According to r²SCAN, the (La_Hf–Y_Hf) defect complex in monoclinic hafnium(IV) oxide (remark: the host may rearrange around La_Hf–Y_Hf(0)) has a metastable trap level E_t − E_v (0/-) of 0.26 eV.